rhombohedral Li$_{2}$ZnTi$_{3}$O$_{8}$ (space group R3m, no. 160) / r2SCAN / volume: 10 Å³ per atom
orthorhombic MgPd$_{2}$ (space group Pnma, no. 62) / r2SCAN+rVV10 / volume: 15 Å³ per atom
orthorhombic K$_{2}$ZnTe$_{2}$ (space group Ibam, no. 72) / r2SCAN+rVV10 / volume: 35 Å³ per atom
SrBiI (space group P21/m) / r2SCAN+rVV10 / volume: 35 Å³ per atom
hexagonal Lu$_{3}$NiGa$_{5}$ (space group P$\bar{6}$2m, no. 189) / r2SCAN / volume: 18 Å³ per atom
tetragonal Zn$_{2}$SiSe$_{4}$ (space group I$\bar{4}$, no. 82) / r2SCAN / volume: 23 Å³ per atom
PtCdSn (space group F-43m) / r2SCAN+rVV10 / volume: 21 Å³ per atom
tetragonal Tl$_{3}$InCl$_{4}$ (space group P4mm, no. 99) / r2SCAN+rVV10 / volume: 28 Å³ per atom